First-principles data

Crystal	Space group	Case	Functional	Remark	Mean Fermi velocity [×10⁵ m/s]
LaRu4Sb12	No. 204	r2SCAN lattice parameters and atomic positions	DFT-r2SCAN	-	2.69
LaIrP	No. 109	r2SCAN lattice parameters and atomic positions	DFT-HSE06	-	5.11
W2B	I4/mcm	r2SCAN structure	DFT-r2SCAN	the lattice has imaginary phonons at 295 K in one or more functionals	6.40
BaMg2Sn2	No. 129	r2SCAN lattice parameters and atomic positions	DFT-HSE06	-	10.3
Y3Rh2Si3	Cmcm	r2SCAN structure, axes a < b < c	r2SCAN + SOC	-	2.95
Zr5CuBi3	No. 193	r2SCAN lattice parameters and atomic positions	LAK	-	4.10
CaPd5	No. 191	r2SCAN lattice parameters and atomic positions	DFT-HSE06	-	5.98
CaPtSi	No. 14	r²SCAN meta-GGA geometry, axes labelled c, a, b from longest to shortest	DFT-PBEsol	-	5.19